DFT results

* rhombohedral GaMnLa2O6 (R-3, rhombohedral): DFT (r2SCAN) net moment 0.40 μB/atom
* rhombohedral Ni3Pd3Co (11-20) surface (R3m, rhombohedral), film thickness 5.2 Å: DFT (r2SCAN) net moment 0.80 μB/atom